With rev-vdW-DF2, we obtain for the TS for inward diffusion of H at Cu(111) (the most weakly bound atom of an adsorbed layer of 9.9 H atoms/nm² (5 per cell), with the others left on the surface, between its most stable site up to 2.15 Å deep and that 2.15 to 4.3 Å deep) a lower of the two H vibrational frequencies perpendicular to the path (host atoms fixed) of 1462 cm^-1 and a frequency ν of the stiffer of the two H vibrations perpendicular to the diffusion path, host held fixed of 1512 cm^-1.
Calculations on subsurface H interstitial at the Al-terminated RuAl(100) surface (H coverage 9.8 atoms/nm² (7 per cell), most weakly bound atom at its most stable site 2.15–4.3 Å below the surface, the rest staying adsorbed) with rev-vdW-DF2 yield a ν$_{min}$(H) (lowest of 3 modes, fixed host) of 1019 cm^-1, a middle of the three vibrational frequencies of H (host atoms fixed) of 1055 cm^-1 and a highest of the three vibrational frequencies of H (host atoms fixed) of 1734 cm^-1.